{"formula": "Ti₆AlGaC₂", "sg": "#225", "xc": "LDA (VWN)", "remark": "doubtful: it includes the strain energy of another functional's geometry", "excess enthalpy over a mechanical mixture of Pm3̄m Ti₃AlC and Pm3̄m Ti₃GaC [meV per atom]": 0.702}